Crystal, Symmetry, Case, Functional, Remark, Result, measured
monoclinic Sn₂PtSSe₅, "Cm, No. 8", "nanosheet, 2 ML", LDA, doubtful, CBM effective mass 0.62 m_0, -
monoclinic In₃Se₂S, "Cm, No. 8", -, PBE+D3(BJ), -, calculated band gap E_g 0.44 eV, -
CoFe, Cmmm, "(010) surface, 8.0 Å film", PBEsol, -, surface energy 2.64 J/m^2, -
MgGeAs2, I-42d, -, revPBE+D3(BJ), -, calculated band gap E_g 0.82 eV, -
cubic Al₄P₃N, "P4̄3m, No. 215", -, PBEsol, -, crystallographic density D_x 2.570 g cm⁻³; average nearest-neighbour interatomic distance 2.121 Å; unit-cell edge length a 5.178 Å; N–neighbour distance averaged over the 4 closest atoms 1.992 Å; P–neighbour distance averaged over the 4 closest atoms 2.337 Å, -
tetragonal Zr₂As₃Se, "P4mm, No. 99", "Cl-for-Se substitution (ClSe), 1-in-4 replacement", r2SCAN+rVV10, -, average DOS within approximately ±0.4 eV of the Fermi level 0.247 states/eV per atom, -
ScAu2In, Fm-3m, -, r2SCAN+rVV10, -, average DOS within approximately ±0.2 eV of the Fermi level 0.432 states/eV per atom; average Fermi velocity 7.654 10⁵ m/s, -
monoclinic ordered Ta₀.₅Nb₀.₅Al₃ (010), "C2/m, No. 12", 9.6 Å thick layer, optB88-vdW, -, vacuum work function 4.64 eV, -
monoclinic AuCu₃Sn₄, "P2/m, No. 10", "neutral Au vacancy (VAu), 32-atom cell, chemical potentials of the pure elements", PET-OMAD-S (machine-learned potential), -, ΔE_f 0.94 eV, -
orthorhombic SnS (010), "Pnma, No. 62", 8.1 Å thick layer, PBE, -, IP 5.14 eV, "SnS (Pnma): ionisation energy = 4.71 eV (single crystal, 300 K, XPS)"
monoclinic InGa₅As₆, "Pm, No. 6", -, PBE, doubtful: it includes the strain energy of another functional's geometry, enthalpy of formation -0.30 eV atom⁻¹, -
orthorhombic Cs₂ZrPAs (100), "Immm, No. 71", 10.3 Å thick layer, PBE, -, vacuum work function 2.79 eV, -
orthorhombic HfSn₃O₈, "Pmmm, No. 47", "vanadium-for-Sn substitution (site 2 of 3), 1-in-6 replacement", PBE, -, total magnetization of the cell 1 Bohr magnetons; maximum site-projected spin moment 1.114 Bohr magnetons, -
rhombohedral ordered Ga₀.₅Al₀.₅P (112̄0), "R3m, No. 160", 7.8 Å thick layer, WC, -, E_vac − E_CBM 4.15 eV, -
hexagonal TiS, "P6₃/mmc, No. 194", -, PBE, -, enthalpy of formation -1.44 eV atom⁻¹, "formation enthalpy = -271.96 kJ/mol (NiAs type, 298 K)"
matlockite-type CaHBr, -, -, r2SCAN+D4, -, calculated lowest direct bandgap 4.431 eV, -